Computed values

## titanium vanadium molybdenum oxide (TiV4MoO9) [P-3], (01-12) surface
r²SCAN results
ΔE_ads of undissociated H2 at the r²SCAN level: -0.41 eV

## sodium calcium iridium oxide (NaCaIr2O6) [Pmmn], (001) surface
r²SCAN results
ΔE_ads of undissociated H2 at the r²SCAN level: -0.12 eV

## AlTa2O6 [P42/mnm], (110) surface
r²SCAN results
ΔE_ads of undissociated H2 at the r²SCAN level: -0.19 eV

## rhodium palladium zinc telluride (Rh7PdZn6Te) [P3m1], (0001) surface
r²SCAN results
ΔE_ads of undissociated H2 at the r²SCAN level: -0.87 eV

## barium titanium nitride (BaTiN2) [P21/c], (100) surface
r²SCAN results
ΔE_ads of undissociated H2 at the r²SCAN level: -0.12 eV

## Y26Ni5Co9Si13I25 [R3], (0001) surface
r²SCAN results
ΔE_ads of undissociated H2 at the r²SCAN level: -0.55 eV

## Ac1 As1 O1 Rh1 [P4/nmm], (102) surface
r²SCAN results
ΔE_ads of undissociated H2 at the r²SCAN level: -0.10 eV

## double perovskite Ba2ScTaO6 [Fm-3m], (100) surface
r²SCAN results
ΔE_ads of undissociated H2 at the r²SCAN level: -0.14 eV

## Sb3 Se2 [R-3m], (0001) surface
r²SCAN results
ΔE_ads of undissociated H2 at the r²SCAN level: -0.11 eV

## V2WS4 [P-1], (101) surface
r²SCAN results
ΔE_ads of undissociated H2 at the r²SCAN level: -0.14 eV

## sodium indium oxide (Na5InO4) [Pmmn], (101) surface
r²SCAN results
ΔE_ads of undissociated H2 at the r²SCAN level: -0.19 eV

## RhV7S14 [P-3], (0001) surface
r²SCAN results
ΔE_ads of undissociated H2 at the r²SCAN level: -0.41 eV

## Bi4 Cu1 Dy2 Mg2 Ni1 [R3m], (10-116) surface
r²SCAN results
ΔE_ads of undissociated H2 at the r²SCAN level: -0.65 eV

## As1 Pd6 S1 [C2], (101) surface
r²SCAN results
ΔE_ads of undissociated H2 at the r²SCAN level: -0.19 eV

## Rh-Pd-Au-In compound RhPdAuIn2 [Pmc21], (001) surface
r²SCAN results
ΔE_ads of undissociated H2 at the r²SCAN level: -0.18 eV

## F2 O1 Rb6 Se1 [R-3], (10-14) surface
r²SCAN results
ΔE_ads of undissociated H2 at the r²SCAN level: -0.10 eV